- α-cristobalite SiO2(101) slab bearing 4.9 single silanols (≡Si-OH) per square nanometer of surface, band of the C-C stretch of CH3 bonded to C (one mode per cell) at the reacting site after the step Hf-O-H* + ZnEt2 → Hf-O-ZnEt* + C2H6 (earlier: HfCl4 binds at O-H and loses Cl as HCl, then H2O replaces the grafted group's Cl with OH, releasing HCl (three times)), simulation cell of 1.6 nm²: rev-vdW-DF2 (remark: such values missed their lab check in r2SCAN+rVV10; the product may have lower forms) harmonic vibrational frequency 998 1/cm